Si(100)-(2×1), with one Cl on each dimer atom, etch step (*Si)2SnCl2 → the surface without it + SnCl2(g) (SnCl2 leaving; once the site has reacted with 1 Cl2; Sn in place of the reacting Si atom), 1.18 nm² cell
functional: r2SCAN+rVV10
remark: includes the strain of a crowded layer
Δμ per cell along the outward normal (final minus initial surface, any gaseous product removed): 0.12 e Å

α-quartz SiO2(0001) with 9.7 F per nm², etch step (*O)2SiF2 + HF(g) + HF(g) → (*O)SiF3 + *OH + HF(g) (HF breaking the Si-O back bond, with a second HF as the proton's relay), 1.44 nm² cell
functional: r2SCAN+rVV10
Δμ per cell along the outward normal (final minus initial surface, any gaseous product removed): -0.04 e Å